Calculated properties

According to r²SCAN+rVV10, a polar o-phase (Pca21) HfO₂ (111) film with 5 layers of metal ions and vacuum on both sides (c as polar axis, peroxo groups on both surfaces from 1 additional O per 45 Å² on each) (remark: not checked against measurements; the k-mesh can miss a band edge) has an electron affinity (from the bulk band edge, polarization's positive face) of 1.46 eV and an electron affinity (from the bulk band edge, polarization's negative face) of 3.97 eV.

According to one-shot HSE06 on r²SCAN+rVV10 orbitals and geometries, a t-Hf₀.₅Zr₀.₅O₂ (101) slab in vacuum (P42/nmc, 10 cation layers) (indexing cell: 3.6 × 3.6 × 5.2 Å, cation order: alternating Hf/Zr planes, adsorbates: none) (remark: not checked against measurements; the k-mesh can miss a band edge) has an electron affinity (from the bulk band edge, mean of both faces) of 2.27 eV.

According to r²SCAN+rVV10, a polar o-phase (Pca21) ZrO₂ (110) film with 8 layers of metal ions and vacuum on both sides (polar axis along c, in-plane lattice parameters relaxed, areas refer to the as-cut cell, clean surfaces) (remark: not checked against measurements; the k-mesh can miss a band edge) has an electron affinity (from the bulk band edge, mean of both faces) of 1.79 eV.